A neutral vacant Mo site in Cr2 Mo1 (#227) (Mo-rich environment, 24 atoms per supercell) was studied in DFT-PBEsol, where its formation enthalpy equals 3.6 eV.
Within DFT-r2SCAN, a (110)-oriented surface of B2 ScPt (#221) (t_film = 9.2 Å) is found to have a γ_surf of 1.2 J m-2.
In experiments on bulk B2 Nb3 (P4/mbm), the band gap is 0 eV (metallic, no gap). Within DFT-HSE06, a (101)-oriented surface of B2 Nb3 (#127) (t_film = 7.2 Å) is found to have a computed band-gap energy of 0.0 eV.
A (0001)-oriented surface of Ni3 W1 (#194) (t_film = 8.4 Å) was studied in DFT (LDA), where its workfunction equals 5.2 eV.
A free-standing 2D crystal of H1 I1 Se1 Zr1 (#160) (2-layer slab) was studied in HSE12s, where its computed band-gap energy equals 0.9 eV.
Within DFT-HSE06, a film with its surfaces parallel to the (110) planes of Ba1 In1 Sr1 (around 14 Å in thickness) is found to have a computed band-gap energy of 0.0 eV.
Within DFT-HSE06, As at the Te position (site 2 of 6) in Be3 Cd1 Te6 Zn2 (#156) (1 of 24 replaced) (remark: doubtful: it includes the strain energy of another functional's geometry) is found to have a substitution energy E_sub of 1.3 eV.
Within DFT-PBEsol, Zn at the Al position (next to 1 Ni and 7 Ru) in Al7 Ni1 Ru6 (#148) (1 of 14 replaced) is found to have a substitution energy E_sub of 1.6 eV.
A neutral vacant As site (site 3 of 4) in As4 Ga3 In1 (#6) (32-atom simulation cell) was studied in DFT-r2SCAN, where its mean outward relaxation of the nearest neighbours around the defect equals -0.188 Å and its maximum change in position of a host atom equals 0.936 Å.
Within ωB97X, Cd2Hg2Zn4Se5S3 (Pm) (remark: doubtful: it includes the strain energy of another functional's geometry) is found to have an E_mix (ref. CdHgZn2S4 and CdHgZn2Se4, both R3m) of 10.71 meV atom⁻¹.
Ag1 Al4 Cu1 Ni1 (#6) was studied in DFT-PBEsol, where its average volume per atom equals 14 Å³ per atom.
S substituting for Sb (site 3 of 3) in In6AsSb5 (P-1) (1 in 10) was studied in HISS, where its DOS within ~0.4 eV of EF equals 0.398 states/eV per atom.